First-principles data

We ran HSE06+D3 on Cu₂HgSiTe₄ in I4̄2m, tetragonal and found that its calculated band gap is 0.95 eV.